Simulation summary

Formula, Symmetry, Theory, Energy separation between the two highest valence bands [eV]
Li3Pm2DyTe6, C2/m, r2SCAN+rVV10, 0.03